[CCSD(T)//ωB97X-D3(BJ)] gas-phase ion-pair formation e⁻ + AuMe(N2) → AuMe⁻ + N2⁺ + e⁻ (remark: not checked against measurements): thermochemical threshold energy at 0 K = 15.50 eV
[ωB97M-V//ωB97X-D3(BJ)] the gas-phase dissociative electron attachment e⁻ + SiF3(O2CH) → SiF3 + O2CH⁻ (remark: not checked against measurements): thermochemical threshold energy at 0 K = 2.01 eV
[r2SCAN-D4//ωB97X-D3(BJ)] gas-phase dissociative ionization e⁻ + GeMe2(NMe2) → GeMe2⁺ + NMe2 + 2 e⁻ (remark: not checked against measurements): thermochemical threshold energy at 0 K = 9.76 eV
[ωB97M-V//ωB97X-D3(BJ)] the gas-phase dissociative ionization e⁻ + BCl3(OMe2) → BCl2(OMe2)⁺ + Cl + 2 e⁻ (remark: not checked against measurements): thermochemical threshold energy at 0 K = 10.12 eV
[PBE0-D3(BJ)//ωB97X-D3(BJ)] the gas-phase dissociative ionization e⁻ + MoCl4(NEtMe) → MoCl4⁺ + NEtMe + 2 e⁻ (remark: not checked against measurements): thermochemical threshold energy at 0 K = 10.56 eV
[B2GP-PLYP-D3(BJ)//ωB97X-D3(BJ)] HfCl2(NH2)⁻ + Cl dissociation channel of electron attachment to an isolated HfCl3(NH2) molecule (remark: not checked against measurements): thermochemical threshold energy at 0 K = 4.33 eV
[B2GP-PLYP-D3(BJ)//ωB97X-D3(BJ)] gas-phase ion-pair formation e⁻ + CH2tBu → tBu⁺ + CH2⁻ + e⁻, parent molecule: neopentyl radical (remark: not checked against measurements): thermochemical threshold energy at 0 K = 10.12 eV
[CCSD(T)//ωB97X-D3(BJ)] loss of H⁻ from HfHF3 on gas-phase electron attachment to leave neutral HfF3 (remark: not checked against measurements): thermochemical threshold energy at 0 K = 2.68 eV
[r2SCAN-D4//ωB97X-D3(BJ)] gas-phase dissociative electron attachment e⁻ + GeH2(tBu) → GeH(tBu)⁻ + H (remark: not checked against measurements): thermochemical threshold energy at 0 K = 1.41 eV
[CCSD(T)//ωB97X-D3(BJ)] gas-phase dissociative electron attachment e⁻ + CF3C≡CF → C3F3 + F⁻, parent molecule: tetrafluoropropyne (remark: not checked against measurements): thermochemical threshold energy at 0 K = 1.67 eV
[r2SCAN-D4//ωB97X-D3(BJ)] gas-phase dissociative ionization e⁻ + InMe2(SMe) → InMe(SMe) + CH3⁺ + 2 e⁻ (remark: not checked against measurements): thermochemical threshold energy at 0 K = 12.52 eV
[PBE0-D3(BJ)//ωB97X-D3(BJ)] the gas-phase dissociative electron attachment e⁻ + SiH3 → SiH2⁻ + H (remark: not checked against measurements): thermochemical threshold energy at 0 K = 1.79 eV
[PBE0-D3(BJ)//ωB97X-D3(BJ)] gas-phase dissociative electron attachment e⁻ + RhCp(CO)(PF3) → Rh(CO)(PF3) + Cp⁻ (remark: not checked against measurements): thermochemical threshold energy at 0 K = 2.01 eV
[r2SCAN-D4//ωB97X-D3(BJ)] gas-phase dissociative ionization e⁻ + AlMe3(SMe2) → AlMe3⁺ + Me2S + 2 e⁻ (remark: not checked against measurements): thermochemical threshold energy at 0 K = 9.42 eV
[CCSD(T)//ωB97X-D3(BJ)] the gas-phase dissociative electron attachment e⁻ + ZrI4 → ZrI3⁻ + I (remark: not checked against measurements; a ground state's spin is unsure): thermochemical threshold energy at 0 K = 1.60 eV
[ωB97M-V//ωB97X-D3(BJ)] the gas-phase ion-pair formation e⁻ + FeH2(CO)2 → FeH(CO)2⁺ + H⁻ + e⁻ (remark: not checked against measurements; a ground state's spin is unsure; a structure keeps a stray imaginary mode): thermochemical threshold energy at 0 K = 9.05 eV